| crystal | symmetry | method | result |
|---|---|---|---|
| rhombohedral Ba2NI | R-3m | r2SCAN+rVV10 | density 5.52 g/cm^3; signed distance to the hull of all other phases (positive above) -26 meV atom⁻¹; E_coh 3.99 eV atom⁻¹ |
| PtTe | R-3m | r²SCAN | net spin moment 0.0 Bohr magnetons per atom |